At the DFT (LDA) level, Fe2CoAlC [P4/mmm, tetragonal] shows a magnetization M of 0.1 μB/atom.
At the DFT (LDA) level, SrMoF6 [Fm-3m, cubic] shows a magnetization M of 0.2 μB/atom.
According to DFT-r2SCAN, Fe5Co2Pt [R3m] (+3% biaxial strain in the (0001) plane) has a magnetization M of 2.4 μB/atom.
According to DFT-r2SCAN, Cu3InO6 [Cmmm, orthorhombic] has a magnetization M of 0.4 μB/atom.
At the DFT-HSE06 level, U2TlSe6 [Immm, orthorhombic] (biaxially strained by +3.6% in the (001) plane, cell otherwise fixed) (remark: doubtful: the cells may be in different spin or electronic states, so their differences needn't come from the stated change) shows a magnetization M of 0.4 μB/atom.
At the DFT-HSE06 level, neptunium trifluoride (NpF3) [P63/m, hexagonal] shows a magnetization M of 1.0 μB/atom.
According to DFT-r2SCAN, Fe2CoPt3Ni2 [R3m, rhombohedral] has a magnetization M of 1.3 μB/atom.
At the PBEsol+SOC level, NiAgB2Cl8 [P-3m1, trigonal] shows a magnetization M of 0.1 μB/atom.
According to LDA+U, MnGeF4 [R-3m, rhombohedral] has a magnetization M of 0.8 μB/atom.
According to DFT-r2SCAN, Ba2FeTaO6 [P4/mmm] (+1.6% biaxial strain in the (001) plane, other dimensions held) (remark: not the ground state) has a magnetization M of 0.5 μB/atom.
According to HISS, CdGd3O [R-3m, rhombohedral] has a magnetization M of 0.0 μB/atom.
According to vdW-DF-cx, CsVAs2O7 [C2, monoclinic] (biaxially strained by +4.5% in the (010) plane, cell otherwise fixed) has a magnetization M of 0.2 μB/atom.